First-principles data

Ni at the symmetric Σ9 (114)[11̄0] tilt GB in W (bcc), substituted for W, areal solute concentration 1.17 atoms/nm²; LAK + Landauer transport (remark: the same calculation in r2SCAN missed its lab check on pure metals' clean boundaries; the functionals differ widely on the added resistance; may not be converged); RA_doped − RA_clean: 0.070 fΩ m²; Sharvin-corrected specific resistance: 1.61 fΩ m²; 1 − T̄ (T̄ = mean electron transmission probability): 55.2 %; Landauer conductance divided by cross-sectional area: 0.3431 ×10¹⁵ S/m²
cobalt at a Σ3 (112)[11̄0] symmetrical tilt grain boundary in face-centered cubic rhodium, substituted for Rh, areal solute concentration 2.83 atoms/nm²; LDA + Landauer transport (remark: the same calculation in r2SCAN missed its lab check on pure metals' clean boundaries; the functionals differ widely on the added resistance; what a magnetic solute adds depends strongly on the functional; may not be converged); RA_doped − RA_clean: 0.032 fΩ m²; Sharvin-corrected specific resistance: 0.416 fΩ m²; 1 − T̄ (T̄ = mean electron transmission probability): 49.0 %; Landauer conductance divided by cross-sectional area: 1.177 ×10¹⁵ S/m²